First-principles data

optB86b-vdW run on LuO4Sb in #88 finished: formation energy = -2.5 eV per atom
LDA run on Ga3Pd2 in #164 finished: formation energy = -0.6 eV per atom
PET-OMAD-S (machine-learned potential) run on STe2Zn3 in #9 finished: formation energy = -0.5 eV per atom
LDA run on Zr3S2Se4 in P3m1 finished: formation energy = -1.5 eV per atom
PBEsol run on InPdPtY in #216 finished: formation energy = -0.9 eV per atom
PET-OMAD-S (machine-learned potential) run on ordered AlSiAs0.5P0.5 in #8 finished: formation energy = -0.3 eV per atom
PBEsol run on HgS4Sn3 in #65 finished: formation energy = -0.4 eV per atom
MS-PBEl run on CuFe2Ni3 in #123 (remark: doubtful: it includes the strain energy of another functional's geometry) finished: formation energy = 0.0 eV per atom
OFR2 run on Al2PtRhTi2 in #187 finished: formation energy = -0.8 eV per atom
HSE06 run on S3SeSn6Te2 in #8 finished: formation energy = -0.3 eV per atom
LDA run on Nb2TaZr in #225 finished: formation energy = 0.1 eV per atom
LDA run on CGe2Si4Sn in #6 (remark: doubtful: it includes the strain energy of another functional's geometry) finished: formation energy = 0.3 eV per atom
LDA run on Cu3SbZn2 in #164 finished: formation energy = 0.1 eV per atom
LDA run on Ca2NaOSb in #123 finished: formation energy = -1.9 eV per atom
vdW-DF run on AuCsS2 in #127 (remark: doubtful: it includes the strain energy of another functional's geometry) finished: formation energy = -0.7 eV per atom
MACE-MPA-0 (machine-learned potential) run on AlC2SnY6 in #225 finished: formation energy = -0.6 eV per atom
HSE06 run on cubic antiperovskite Sr3GeO in Pm-3m finished: formation energy = -1.4 eV per atom
r2SCAN run on BaBr4Ca2I2 in #5 finished: formation energy = -2.3 eV per atom
LDA run on KNa2Au3As2 in R-3m finished: formation energy = -0.4 eV per atom
LDA run on AsCa2SbZn in #36 finished: formation energy = -0.9 eV per atom
PBEsol run on MoS6TiW in #156 (remark: doubtful: it includes the strain energy of another functional's geometry) finished: formation energy = -1.1 eV per atom
PBEsol run on germanium diphosphide in #205 finished: formation energy = 0.0 eV per atom
PBEsol+D3(BJ) run on H4Se3TeTl4 in #1 (remark: doubtful: it includes the strain energy of another functional's geometry) finished: formation energy = 0.0 eV per atom
OFR2 run on Au4Mg3Y in #123 finished: formation energy = -0.6 eV per atom
r2SCAN+SOC run on PtRh2W3 in #123 finished: formation energy = -0.2 eV per atom
PET-OMat-S+D3(BJ) (machine-learned potential) run on AsBa4ISe2 in #10 finished: formation energy = -1.8 eV per atom
r2SCAN run on ordered CuCd0.5Zn0.5O2 in #121 finished: formation energy = -1.0 eV per atom
HSE06 run on FrSe2Y in #166 finished: formation energy = -1.9 eV per atom
r2SCAN run on ordered CsSnCl2.5I0.5 in #38 finished: formation energy = -1.6 eV per atom
LDA run on SrSn2S3 in I4/mmm finished: formation energy = -1.1 eV per atom
HSE06 run on Mo2PtW in #40 (remark: doubtful: it includes the strain energy of another functional's geometry) finished: formation energy = 0.0 eV per atom
BEEF-vdW run on ordered Sc3Bi2Se0.5S0.5 in #12 finished: formation energy = -0.9 eV per atom